DFT results

Q: What does r2SCAN+rVV10 give for PdLa7Cl12 (space group P-1, #2)?
A: The hole effective mass at 20° from [1−11] is 2.0 m_0, the hole effective mass at 9° from [011] is 2.1 m_0 and the hole effective mass at 15° from [110] is 2.8 m_0.

Task: estimate the r2SCAN+rVV10 result for C13H19NO (space group Cc, #9).
Answer: average volume of carbon atoms by Bader partitioning 8.4 Å^3, average volume of hydrogen atoms by Bader partitioning 6.5 Å^3, average volume of oxygen atoms by Bader partitioning 14.8 Å^3 and average volume of nitrogen atoms by Bader partitioning 21.9 Å^3

Q: What does r2SCAN+rVV10 shifted to the HSE06 gap give for Mo2WSe6 (space group P3m1, #156)?
A: The zero-frequency electronic refractive index is 3.49, the high-frequency dielectric constant ε∞ is 12.2, the real part of the complex refractive index at 589 nm is 4.22, the Δn (long-wavelength limit) is 0.747, the refractive-index anisotropy at 589 nm is 1.387 and the lowest photon energy with direct absorption coefficient α_dir ≥ 1 μm⁻¹ is 1.85 eV.

Q: What does DFT-r2SCAN give for Ba2Zn7Ga (space group P-4m2)?
A: The elastic modulus c11 is 88.4 GPa, the elastic modulus c12 is 13.2 GPa, the elastic modulus c13 is 39.2 GPa, the elastic modulus c33 is 52.3 GPa, the elastic modulus c44 is 24.7 GPa and the elastic modulus c66 is 0.5 GPa.

Q: What does r2SCAN+rVV10 give for Bi2AlLiK2 (space group Ibam, #72)?
A: The me* (DOS) is 0.89 m_0, the conduction-band effective DOS at 300 K is 2.1e+19 per cm³, the ΔE to next CB is 0.19 eV, the mh* is 0.72 m_0, the m*_DOS,h is 1.9 m_0 and the NV (300 K) is 6.6e+19 per cm³.

Task: estimate the r2SCAN+rVV10 result for K4BeP2 (space group R-3m).
Answer: avg. Bader charge (K) 0.75 e, avg. Bader charge (Be) 1.50 e and avg. Bader charge (P) -2.25 e

Task: estimate the r2SCAN+rVV10 result for RhPtSe4 (space group P2/m, #10).
Answer: C_abs/V of a small sphere in water (400–700 nm) 13 μm²/μm³ and C_abs/V of a small sphere in water (700–1350 nm) 5.7 μm²/μm³

Task: estimate the DFT-r2SCAN result for Pd2CuAl (space group P4/mmm).
Answer: Im ε_inter at ħω = 0.5 eV 36, Im ε_inter at ħω = 0.75 eV 49, Im ε_inter at ħω = 1 eV 49, Im ε_inter at ħω = 1.25 eV 43, Im ε_inter at ħω = 1.5 eV 29 and Im ε_inter at ħω = 2 eV 18

Task: estimate the DFT-r2SCAN result for SnAlPt2 (space group P21/m, #11).
Answer: principal EFG component Vzz at the Al site -2.59 ×10²¹ V/m², asymmetry parameter η of the Al EFG tensor 0.67, magnitude of the Al quadrupole coupling constant 9.19 MHz, highest-frequency Al NQR line 2.57 MHz, principal EFG component Vzz at the Sn site 7.88 ×10²¹ V/m² and asymmetry parameter η of the Sn EFG tensor 0.77

Q: What does r2SCAN+rVV10 shifted to the HSE06 gap give for IO2F (space group P212121, #19)?
A: The refractive index at 589 nm for light polarized along a is 2.07, the refractive index n along [010] at λ = 589 nm is 2.21 and the refractive index along the c axis at 589 nm is 2.13.

Task: estimate the DFT-r2SCAN result for Cd2Rb3CsGe2 (space group Pm, #6).
Answer: VB1–VB2 splitting 0.45 eV

Q: What does r2SCAN+rVV10 give for KZnP (space group P-6m2)?
A: The per-atom electron population of the occupied K(3p) states is 6.0, the DOS-weighted average of E − E_VBM over occupied K 3p states is -14.54 eV, the per-atom electron population of the occupied Zn(3d) states is 10, the DOS-weighted average of E − E_VBM over occupied Zn 3d states is -7.12 eV, the per-atom electron population of the occupied P(3p) states is 4.7 and the DOS-weighted average of E − E_VBM over occupied P 3p states is -2.19 eV.

Q: What does DFT-r2SCAN give for Pr3Al4Si6 (space group P-3m1)?
A: The real dielectric function ε1(633 nm) is 6.8 and the imaginary dielectric function ε2(633 nm) is 20.

Q: What does DFT-r2SCAN give for GaCdEr (space group P-62m, #189)?
A: The Drude plasma frequency is 1.83 eV, the RMS Fermi velocity is 4.85 ×10⁵ m/s, the interconnect figure of merit ρλ is 75.5 ×10⁻¹⁶ Ω m², the smallest intraband plasma frequency is 1.31 eV, the largest principal plasma frequency is 2.56 eV and the ρλ along the most favorable axis is 39.7 ×10⁻¹⁶ Ω m².

Q: What does DFT-r2SCAN give for Ga3Mg13 (space group Amm2, #38)?
A: The CIELAB lightness L* is 94, the color coordinate a* is 0.00, the CIELAB b* is 0.00 and the C* (CIELAB color) is 0.00.

Task: estimate the DFT-r2SCAN result for Al4FeHf (space group Pmma, #51).
Answer: maximum ρλ over the transport axes 45.8 ×10⁻¹⁶ Ω m²

Task: estimate the DFT-r2SCAN result for Al2IrY (space group Cmcm, #63).
Answer: dNN(Ir–Al) 2.54 Å and dNN(Y–Ir) 2.87 Å

Q: What does DFT-r2SCAN give for FeY2Ge4 (space group Amm2, #38)?
A: The largest on-site spin moment (sphere-integrated) is 2.08 Bohr magnetons.

Q: What does DFT-r2SCAN give for Gd2SiO5 (space group P21/c, #14)?
A: The B/G ratio is 2.38, the vl is 5.62 km s⁻¹, the shear wave velocity is 2.92 km s⁻¹, the Debye-averaged speed of sound is 3.27 km s⁻¹, the ΘD is 414 K and the minimum lattice thermal conductivity is 1.2 W m-1 K-1.

Task: estimate the r2SCAN + SOC result for CuAg2Br2Cl (space group Cmc21, #36).
Answer: r²SCAN energy gap with spin-orbit interaction 0.70 eV

Q: What does DFT-r2SCAN give for CrBi14O24 (space group P1, #1)?
A: The volume is 16.8 Å3/atom.

Task: estimate the r2SCAN+rVV10 result for LaBa4Se5 (space group I4/mmm, #139).
Answer: unscreened Drude plasma energy 2.10 eV, minimum unscreened plasma energy over polarizations 1.05 eV, lowest plasmon energy ħω_pl 0.96 eV, onset of interband transitions 1.04 eV, width of the transparency window above the plasmon 0.08 eV and solar absorptance αs (opaque) 80 %

Task: estimate the DFT-r2SCAN result for Fe2DyB2 (space group I4/mmm, #139).
Answer: R at λ = 450 nm 46 %, R at λ = 550 nm 47 %, R at λ = 633 nm 47 % and R at λ = 650 nm 48 %

Q: What does DFT-r2SCAN give for IrCeSi3 (space group I4mm, #107)?
A: The B0 is 129 GPa.